Ca6RhAu2 (P-62m) / r2SCAN (remark: metallic, and in good metals electrons carry most of the heat) / B/G ratio 2.27 / longitudinal wave speed cL 3.66 km s⁻¹ / transverse acoustic velocity 1.93 km s⁻¹ / average elastic wave velocity vm 2.16 km s⁻¹ / Debye temperature TD 214 K / glass limit of κ_lat 0.46 W/mK